Computed values

r²SCAN predicts that Sr2DyCu2GaO7 (301) (Ima2) (terminated by O (out of SrO3), with CuGa, O, SrO2, DyO and SrO3 beneath and, on the other side, Cu-terminated, with SrO2 (out of SrO3) and DyO beneath) has an avg. surface energy γs of 1.32 J/m2 and an average tensile surface stress (τ11 + τ22)/2 of 0.5 N/m. r²SCAN gives Hf2AlSi2 (110) (Immm) (Al-terminated, with Si beneath and, on the other side, Si-terminated, with 2 Hf beneath) an avg. surface energy γs of 1.50 J/m2 and an average tensile surface stress (τ11 + τ22)/2 of 2.0 N/m.